Compound & Functional & Bulk modulus [GPa] & experiment \\
\hline
hawleyite (cadmium(II) sulfide) & r2SCAN0 & 64 & CdS (P63mc): bulk modulus = 62 GPa \\